Calculated properties

We ran PET-OMAD-S (machine-learned potential) on InSH (space group P-6m2) (on the lattice of ScSH) and found that its bulk modulus is 190 GPa. When C2 Ta1 Zr1 (space group P3̄m1, No. 164) is calculated with DFT (r2SCAN), the bulk modulus is 281 GPa. We ran hybrid DFT (HSE06) on Fe1 Pb4 (space group P4/mcc, No. 124) (on the lattice of FeSn4) (remark: doubtful) and found that its bulk modulus is 107 GPa. We ran SevenNet-l3i5 (machine-learned potential) on Nb2 Pt1 V3 (space group Cmmm, No. 65) and found that its bulk modulus is 188 GPa.